BiCuTeSe (space group R3m) / GGA-PBEsol / ΔEf: -0.2 eV per atom